First-principles data

Q: What does hybrid DFT (HSE06) give for iron trialuminide (space group P4_2/mnm, tetragonal)?
A: The ε∞ is 19.3, the real part of the refractive index is 4.39, the optical birefringence is 0.088, the reflectivity below the band gap is 0.396 and the electronic polarisability is 12.5 Å³ per formula unit.

Task: estimate the DFT (r2SCAN) result for barium hexahydroxostannate (space group P2_1/c, monoclinic).
Answer: ε∞ 2.81, lattice contribution to the permittivity ε_latt 6.26, real part of the refractive index 1.68, optical birefringence 0.016, reflectivity below the band gap 0.064 and electronic polarisability 13.0 Å³ per formula unit

Task: estimate the r2SCAN+U+rVV10 and HSE06 result for molybdenum trichloride (space group P-31c, trigonal).
Answer: ε∞ 3.75, lattice contribution to the permittivity ε_latt 1.11, real part of the refractive index 1.94, optical birefringence 0.244, reflectivity below the band gap 0.102 and electronic polarisability 11.1 Å³ per formula unit

Q: What does hybrid DFT (HSE06) give for RhPS4 (space group P-1, triclinic)?
A: The ε∞ is 6.33, the real part of the refractive index is 2.52, the optical birefringence is 1.004, the reflectivity below the band gap is 0.186 and the electronic polarisability is 19.7 Å³ per formula unit.

Q: What does DFT (r2SCAN) give for La2Ti2O5Se2 (space group C2/m, monoclinic)?
A: The ε∞ is 6.62, the lattice contribution to the permittivity ε_latt is 27.0, the real part of the refractive index is 2.57, the optical birefringence is 0.209, the reflectivity below the band gap is 0.194 and the electronic polarisability is 29.5 Å³ per formula unit.

Task: estimate the hybrid DFT (HSE06) result for K3WO(SH)S3 (space group Pmn2_1, orthorhombic).
Answer: ε∞ 3.30, real part of the refractive index 1.82, optical birefringence 0.106, reflectivity below the band gap 0.084 and electronic polarisability 25.1 Å³ per formula unit

Task: estimate the hybrid DFT (HSE06) result for Ti2VO4 (space group Fdd2).
Answer: ε∞ 6.26, real part of the refractive index 2.50, optical birefringence 0.103, reflectivity below the band gap 0.184 and electronic polarisability 11.3 Å³ per formula unit

Q: What does DFT (r2SCAN) give for BaCa(SO4)2 (space group P-3m1, trigonal) (remark: has imaginary modes)?
A: The ε∞ is 2.41, the real part of the refractive index is 1.55, the optical birefringence is 0.014, the reflectivity below the band gap is 0.047, the electronic polarisability is 14.6 Å³ per formula unit and the maximum polar-mode LO frequency ωLO is 1213 1/cm.

Q: What does hybrid DFT (HSE06) give for Li4(OH)3Br (space group P21/m)?
A: The ε∞ is 2.29, the real part of the refractive index is 1.51, the optical birefringence is 0.011, the reflectivity below the band gap is 0.042 and the electronic polarisability is 9.45 Å³ per formula unit.

Q: What does hybrid DFT (HSE06) give for AgGaSnS4 (space group I-4, tetragonal)?
A: The ε∞ is 5.67, the real part of the refractive index is 2.38, the optical birefringence is 0.007, the reflectivity below the band gap is 0.167 and the electronic polarisability is 24.0 Å³ per formula unit.

Q: What does DFT (r2SCAN) give for Ca2InAlS5 (space group Cmc2_1, orthorhombic)?
A: The ε∞ is 5.51, the lattice contribution to the permittivity ε_latt is 10.6, the real part of the refractive index is 2.35, the optical birefringence is 0.045, the reflectivity below the band gap is 0.162 and the electronic polarisability is 27.9 Å³ per formula unit.

Task: estimate the DFT (r2SCAN) result for SrHf(AsO4)2 (space group C2/m) (remark: has imaginary modes).
Answer: ε∞ 3.06, real part of the refractive index 1.75, optical birefringence 0.022, reflectivity below the band gap 0.074, electronic polarisability 17.3 Å³ per formula unit and maximum polar-mode LO frequency ωLO 956 1/cm

Task: estimate the hybrid DFT (HSE06) result for RbSn2Cl5 (space group I4/mcm, tetragonal).
Answer: ε∞ 3.82, real part of the refractive index 1.95, optical birefringence 0.240, reflectivity below the band gap 0.104 and electronic polarisability 25.9 Å³ per formula unit

Q: What does hybrid DFT (HSE06) give for La3Mo4O16F (space group P-1)?
A: The ε∞ is 3.48, the real part of the refractive index is 1.86, the optical birefringence is 0.083, the reflectivity below the band gap is 0.091 and the electronic polarisability is 40.1 Å³ per formula unit.

Task: estimate the hybrid DFT (HSE06) result for BaCa2MgTe4 (space group Cmcm, orthorhombic).
Answer: ε∞ 5.74, real part of the refractive index 2.40, optical birefringence 0.016, reflectivity below the band gap 0.169 and electronic polarisability 40.1 Å³ per formula unit

Q: What does PBEsol+U give for Ca2GaIrO6 (space group C2/m, monoclinic)?
A: The ε∞ is 12.0, the lattice contribution to the permittivity ε_latt is 16.9, the real part of the refractive index is 3.46, the optical birefringence is 0.649, the reflectivity below the band gap is 0.304 and the electronic polarisability is 21.0 Å³ per formula unit.